Crystal	Space group	Case	Functional	Remark	Result
cubic WCrMn₄	F-43m	iron replacing tungsten, 1 in 4	TM	doubtful	electronic density of states near the Fermi level (within about 0.4 eV) 1.202 states/eV per atom; spin polarisation near the Fermi level -0.98 %; cell spin magnetic moment 1.596 Bohr magnetons; maximum local spin moment 1.899 Bohr magnetons
Ta3WTi2C6	P-1	-	r2SCAN	-	electronic density of states near the Fermi level (within about 0.4 eV) 0.325 states/eV per atom
monoclinic HfMn₂Ga₅	C2/m	tantalum replacing hafnium, 1 in 4	r2SCAN+rVV10	-	electronic density of states near the Fermi level (within about 0.4 eV) 0.353 states/eV per atom; spin polarisation near the Fermi level -11.14 %; cell spin magnetic moment 24.03 Bohr magnetons; maximum local spin moment 3.268 Bohr magnetons
Ge5Si2C	Pm	Sb substituting for Ge (site 3 of 5), 1 in 20	HISS	-	electronic density of states near the Fermi level (within about 0.4 eV) 0.059 states/eV per atom
monoclinic La₆AgGa	C2/m	-	r2SCAN	doubtful: it relaxed to a cell whose proportions differ from the given one's by over 8%	electronic density of states near the Fermi level (within about 0.4 eV) 0.950 states/eV per atom
Nb4SnAuC2	C2/m	-	PBEsol	-	electronic density of states near the Fermi level (within about 0.4 eV) 0.394 states/eV per atom; Γ-point frequency of the computational cell's topmost phonon branch 682.0 cm^-1
rhombohedral Sc₄C₂Bi	R-3m	-	HSE06	-	electronic density of states near the Fermi level (within about 0.4 eV) 0.434 states/eV per atom
B2 cobalt monosilicide	-	zinc replacing silicon, 1 in 16	r2SCAN+rVV10	-	electronic density of states near the Fermi level (within about 0.4 eV) 0.263 states/eV per atom; spin polarisation near the Fermi level -22.67 %; cell spin magnetic moment 14.1 Bohr magnetons; maximum local spin moment 0.952 Bohr magnetons